Computed values

- Hg3Rb2S4 (Ibam, orthorhombic), interstitial H: DD-RSH-CAM E(+/-) - E_VBM 2.81 eV, E_CBM - E(+/-) 0.58 eV
- B6HfO18Sr7 (R-3, rhombohedral), Gd on the Sr site, site 3a at 0 0 0: r2SCAN with HSE06 band edges no-phonon line energy for hole trapping by the defect in charge state 0 4.96 eV, Franck–Condon relaxation energy on hole trapping by the 0 charge state 1.28 eV, average phonon energy ⟨ħω⟩ for hole trapping at a defect of charge 0 74 meV, S (Huang–Rhys, lower bound) for h⁺ capture at q = 0 17.4, classical barrier for nonradiative hole capture in charge state 0 2.64 eV, PL peak position for radiative hole capture by the 0 charge state 3.68 eV
- HfNa2O7Si2 (P-1, triclinic), N on the O site, site 2i at 0.22 0.61 0.83: DD-RSH-CAM E(0/-) - E_VBM 4.10 eV, E_CBM - E(0/-) 4.69 eV
- Ba6GeO2 (C2/m): r2SCAN+rVV10 E_exfol 35.0 meV/Å^2, E_exfoliation 162 meV per atom, monolayer density of states at the Fermi level 0.44 per eV per atom, monolayer work function 2.78 eV, single-layer total magnetization 0.83 μB per formula unit
- anatase O2Ti, pair made of F on the O site and Nb on the Ti site: HSE06 total magnetic moment in charge state +2 0 μB
- Al2SnTe (I-42d), (110) surface, ending in Al2SnTe over Al2SnTe, from the bulk band edges: HSE06 electron affinity (EA) 3.4 eV
- CuS7SiY3 (P63, hexagonal), Si on the Cu site: r2SCAN with HSE06 band edges (remark: further charges may be stable) E(3+/2+) - E_VBM 0.94 eV, E_CBM - E(3+/2+) 1.81 eV, E(2+/+) - E_VBM 1.60 eV, E_CBM - E(2+/+) 1.15 eV, E(+/-) - E_VBM 2.58 eV, E_CBM - E(+/-) 0.17 eV
- 15R-SZn, Zn self-interstitial: r2SCAN with HSE06 band edges no-phonon line energy for hole trapping by the defect in charge state +1 2.25 eV, Franck–Condon relaxation energy on hole trapping by the +1 charge state 0.85 eV, PL peak position for radiative hole capture by the +1 charge state 1.40 eV, full width at half maximum of the emission band at 300 K for hole capture at charge +1 0.51 eV
- alpha-Bi2Mg3 (P-3m1, trigonal), Sc on the Mg site, site 1a at 0 0 0, in the growth that favours it most: r2SCAN+rVV10 with HSE06 band edges (remark: further charges may be stable) formation energy at the VBM for charge state +1 -0.03 eV
- Y3O4Br (Cmcm), interstitial O: r2SCAN with HSE06 band edges (remark: further charges may be stable) E(0/2-) - E_VBM 2.84 eV, E_CBM - E(0/2-) 2.94 eV
- BaCa2O9Si3 (P-1, triclinic), Ca vacancy defect, site 2i at 0.27 0.22 0.49: r2SCAN with HSE06 band edges (remark: further charges may be stable) ZPL (e⁻ capture at q = -1) 4.37 eV, lattice relaxation energy for electron capture by the -1 charge state 1.40 eV, mean phonon energy ħω for electron capture at q = -1 71 meV, HR factor S, lower limit (e⁻ capture, charge state -1) 19.8, configuration-coordinate crossing-point barrier for electron capture by the -1 charge state 1.57 eV, luminescence peak if a centre of charge -1 captures an electron radiatively 2.96 eV
- CaO4Y2 (Fd-3m, cubic), (111) surface, top layer a half-occupied layer of Y, then Ca, from the bulk band edges: r2SCAN electron affinity (EA) -1.3 eV
- Cu2LaSc (P4/mmm, tetragonal), neutral Cu vacancy defect, Cu-rich: r2SCAN formation energy without structural relaxation 1.05 eV, change in total magnetic moment 0.0 μB
- ordered Mg0.125Zn0.875O (P3m1, trigonal), (10-10) surface, top layer MgZnO2, then Zn2O2, from the bulk band edges: HSE06 VBM depth below vacuum 6.5 eV
- RuScSn (I4/mmm, tetragonal), (001) surface, top layer ScSn, then 2 Ru: r2SCAN average surface stress (fxx + fyy)/2 (positive in tension) 0.5 N/m
- CMgN2 (R-3m, rhombohedral), Si on the N site: r2SCAN with HSE06 band edges (remark: further charges may be stable) E(3+/+) - E_VBM 1.40 eV, E_CBM - E(3+/+) 3.68 eV, E(0/-) - E_VBM 3.37 eV, E_CBM - E(0/-) 1.72 eV